DFT results

ωB97M-V//ωB97X-D3(BJ) run on gaseous PtOF2, name: difluorooxoplatinum finished: Pt 5d component of the MO emptied upon vertical ionization = 57 %, F 2p component of the MO emptied upon vertical ionization = 42 %, r_rms of the orbital vacated on vertical ionisation = 1.4 Å